At the DFT-LDA level, a film with its surfaces parallel to the (100) planes of Mn2Fe3 (~10 Å thick ({211} of the parent cubic lattice), outermost Mn replaced by Co) (remark: doubtful: the cells may be in different spin or electronic states, so their differences needn't come from the stated change) shows a density of states N(E) averaged over approximately EF ± 0.2 eV of 1.624 states/eV per atom. According to GGA-PBEsol, ordered TiSi0.5Ge0.5 (010) (P2_1/m) (thickness t = 3.6 Å) has a density of states N(E) averaged over approximately EF ± 0.2 eV of 0.996 states/eV per atom. According to LDA (VWN), VS2 (P-3m1) has a density of states N(E) averaged over approximately EF ± 0.2 eV of 0.683 states/eV per atom and an average electron speed at the Fermi level of 3.444 10⁵ m/s. According to GGA-PBE, a film with its surfaces parallel to the (110) planes of ordered Mg0.5Cd0.5 (around 8 Å in thickness) has a density of states N(E) averaged over approximately EF ± 0.2 eV of 0.382 states/eV per atom. At the DFT-LDA level, a film with its surfaces parallel to the (10-10) planes of Fe2Ni (≈10-Å-thick layer, film plane {211} in the underlying cubic frame) shows a density of states N(E) averaged over approximately EF ± 0.2 eV of 1.239 states/eV per atom, a spin polarisation near the Fermi level of -28.81 % and a maximum local spin moment of 2.588 μ_B. According to GGA-PBEsol, NbMo2 (010) (Fmmm) (thickness t = 6.8 Å) has a density of states N(E) averaged over approximately EF ± 0.2 eV of 1.052 states/eV per atom. According to GGA-PBE, an isolated sheet of CrPI (R3m) (N = 4 layers) has a density of states N(E) averaged over approximately EF ± 0.2 eV of 0.595 states/eV per atom, a spin polarisation near the Fermi level of 98.24 % and a maximum local spin moment of 2.296 μ_B. According to RPBE, ordered Ta0.5Nb0.5As0.5P0.5 (100) (Imm2) (thickness t = 6.7 Å) has a density of states N(E) averaged over approximately EF ± 0.2 eV of 0.647 states/eV per atom. According to vdW-DF-C09, an isolated sheet of AuBiAsCl (R3m) (thickness 1 layer) has a density of states N(E) averaged over approximately EF ± 0.2 eV of 0.609 states/eV per atom. At the GGA-PBEsol level, TaWMo (I4mm) shows a density of states N(E) averaged over approximately EF ± 0.2 eV of 0.386 states/eV per atom and an average electron speed at the Fermi level of 8.086 10⁵ m/s. At the r2SCAN meta-GGA level, ZrTaC2 (110) (P4/mmm) (thickness t = 4.6 Å) shows a density of states N(E) averaged over approximately EF ± 0.2 eV of 0.276 states/eV per atom. According to GGA-PBEsol, MgPb3 (11-20) (P-6m2) (thickness t = 5.3 Å) (remark: doubtful) has a density of states N(E) averaged over approximately EF ± 0.2 eV of 0.492 states/eV per atom. According to DFT-LDA, the (101) surface of CoPtSi4 (P4/mmm) (9.6 Å film) has a density of states N(E) averaged over approximately EF ± 0.2 eV of 0.206 states/eV per atom. At the GGA-PBEsol level, the (11-20) surface of HfSi (P63/mmc) (5.6 Å film) shows a density of states N(E) averaged over approximately EF ± 0.2 eV of 1.075 states/eV per atom. At the DFT-LDA level, the (001) surface of HfTiN2 (Pmmn) (15.8 Å film) shows a density of states N(E) averaged over approximately EF ± 0.2 eV of 0.383 states/eV per atom. At the r2SCAN meta-GGA level, NiAl2 (001) (Immm) (thickness t = 4.0 Å) shows a density of states N(E) averaged over approximately EF ± 0.2 eV of 0.703 states/eV per atom. At the GGA-PBEsol level, a (111) film of Sc3Al (about 10 Å thick, with Mg for the outermost Sc) shows a density of states N(E) averaged over approximately EF ± 0.2 eV of 1.010 states/eV per atom. At the GGA-PBE level, Ag2In5 (100) (C2/m) (thickness t = 5.0 Å) (remark: doubtful) shows a density of states N(E) averaged over approximately EF ± 0.2 eV of 0.548 states/eV per atom. At the RPBE level, ordered Hf0.5Ti0.5Si2 (010) (Amm2) (thickness t = 7.2 Å) shows a density of states N(E) averaged over approximately EF ± 0.2 eV of 0.709 states/eV per atom. At the GGA-PBEsol level, PtCu5 (10-10) (P-3m1) (thickness t = 6.8 Å) shows a density of states N(E) averaged over approximately EF ± 0.2 eV of 0.393 states/eV per atom. According to GGA-PBE, PtNiGeSi (100) (Pmn2_1) (thickness t = 3.6 Å) has a density of states N(E) averaged over approximately EF ± 0.2 eV of 0.589 states/eV per atom. At the r2SCAN meta-GGA level, TiW4 (110) (C2/m) (thickness t = 8.4 Å) shows a density of states N(E) averaged over approximately EF ± 0.2 eV of 0.788 states/eV per atom. According to GGA-PBEsol, the (111) surface of Co (Fm-3m) (4.0 Å film) has a density of states N(E) averaged over approximately EF ± 0.2 eV of 0.770 states/eV per atom, a spin polarisation near the Fermi level of -58.94 % and a maximum local spin moment of 1.752 μ_B. According to GGA-PBEsol, FeCoPd (110) (I4mm) (thickness t = 7.8 Å) has a density of states N(E) averaged over approximately EF ± 0.2 eV of 1.091 states/eV per atom, a spin polarisation near the Fermi level of -71.98 % and a maximum local spin moment of 2.927 μ_B. At the GGA-PBE level, ZrN (P6_3/mmc) shows a density of states N(E) averaged over approximately EF ± 0.2 eV of 0.260 states/eV per atom. According to r2SCAN meta-GGA, AuIn2Sb2 (001) (P2/c) (thickness t = 5.7 Å) has a density of states N(E) averaged over approximately EF ± 0.2 eV of 0.391 states/eV per atom. According to LDA (VWN), Ta2CuAl (110) (Pmmm) (thickness t = 9.3 Å) has a density of states N(E) averaged over approximately EF ± 0.2 eV of 0.828 states/eV per atom. At the GGA-PBEsol level, the (11-20) surface of HfMoCN (P3m1) (4.5 Å film) shows a density of states N(E) averaged over approximately EF ± 0.2 eV of 0.775 states/eV per atom. At the vdW-DF-cx level, B1 InP shows a density of states N(E) averaged over approximately EF ± 0.2 eV of 0.529 states/eV per atom and an average electron speed at the Fermi level of 7.392 10⁵ m/s. At the PBE+D3(BJ) level, an isolated sheet of ordered WSe0.25Te1.75 (Pm) (N = 2 layers) shows a density of states N(E) averaged over approximately EF ± 0.2 eV of 0.218 states/eV per atom. According to GGA-PBE, Al2Cu (110) (Immm) (thickness t = 9.0 Å) has a density of states N(E) averaged over approximately EF ± 0.2 eV of 0.322 states/eV per atom. At the r2SCAN meta-GGA level, hexagonal close-packed Li (0001) (thickness t = 20.0 Å) shows a density of states N(E) averaged over approximately EF ± 0.2 eV of 0.460 states/eV per atom.